Calculated properties

crystal & system & theory & remark & shortest sulfur–tantalum distance, from the molecule to the surface [Å] & Bader charge of the adsorbate [e] \\
\hline
clean distorted cubic-phase TaN(100) & butanethiol adsorbed, lateral cell area: 1.54 nm² & r2SCAN+rVV10 & a structure isn't fully relaxed; the ideal slab's distortion is peculiar to this cell & 2.63 & -0.03 \\